Simulation summary

Crystal  Symmetry  Method  Remark  Mixing enthalpy with respect to Pm-3m YAl and Pm-3m ScAl [meV per atom]
YScAl2  P4/mmm  DFT (LDA)  doubtful: it includes the strain energy of another functional's geometry  37.48